Computed values

## wurtzite ZnO (P63mc), interstitial N, charge 0, spin 1/2, about Cs symmetry, nucleus: Zn with 1 N at 1.94 Å and 3 O at 1.97 to 1.99 Å, 1.94 Å from the atom with the most spin
DD-PBE0 on HSE06 geometries results
quadrupole coupling eQVzz/h of ⁶⁷Zn: -12.9 MHz
net spin on the atom (in its Voronoi cell): 0.010 electrons